{"compound": "CaV2O6", "space_group": "C2/c, no. 15", "system": "Sn_{V}, substituted fraction x = 1/8", "method": "DFT-PBEsol", "net spin moment of the cell [μB]": 1, "largest spin moment on one atom [μB]": 0.597}
{"compound": "Li2MnBr5", "space_group": "Cm, no. 8", "system": "Co_{Mn}, substituted fraction x = 1/4", "method": "DFT-PBEsol", "net spin moment of the cell [μB]": 2, "largest spin moment on one atom [μB]": 3.593}
{"compound": "cubic diamond (C)", "system": "neutral H_{i}, 54-atom host supercell", "method": "DFT (r2SCAN)", "net spin moment of the cell [μB]": 1, "largest spin moment on one atom [μB]": 0.314}
{"compound": "SnGe2SiO8", "space_group": "Cmmm, no. 65", "system": "neutral Va_{Ge}, 24-atom host supercell", "method": "BLYP+D3", "net spin moment of the cell [μB]": 3.973, "largest spin moment on one atom [μB]": 0.587}
{"compound": "ScAlO3 perovskite", "space_group": "Pnma, no. 62", "system": "Co_{Sc}, substituted fraction x = 1/8", "method": "DFT (r2SCAN)", "net spin moment of the cell [μB]": 4, "largest spin moment on one atom [μB]": 2.948}
{"compound": "Sr2TeBr2", "space_group": "P-3m1, no. 164", "system": "Se_{Br}, substituted fraction x = 1/12", "method": "r2SCAN+rVV10", "net spin moment of the cell [μB]": 1, "largest spin moment on one atom [μB]": 0.416}
{"compound": "CaTlTeI", "system": "S_{I} in a sheet, substituted fraction x = 1/9", "method": "DFT-PBEsol", "net spin moment of the cell [μB]": 1, "largest spin moment on one atom [μB]": 0.282}
{"compound": "β-FeSi2", "system": "Co_{Fe} (site 2 of 2), substituted fraction x = 1/8", "method": "DFT (LDA)", "remark": "doubtful", "net spin moment of the cell [μB]": 0.002, "largest spin moment on one atom [μB]": 0.000}